| crystal | symmetry | case | theory | result |
|---|---|---|---|---|
| Au2ZnSnSeTe3 | Cm | - | MACE-MPA-0 (machine-learned potential) | lowest ω_opt(Γ) (< 0 if imaginary) 11.32 cm⁻¹ |
| La4Au2Zn3Ag3 | Fmm2 | - | r2SCAN+SOC | DOS within ~0.4 eV of E_F 0.694 states/eV per atom |
| MoSiGe | P3_212 | - | r2SCAN+rVV10 | ΔE_f -0.23 eV/atom |
| CuPd | P3m1 | in the RhPd lattice | HSE06 hybrid DFT | DOS within ~0.2 eV of E_F 0.419 states/eV per atom; Fermi-surface average of v_F 7.440 10⁵ m/s |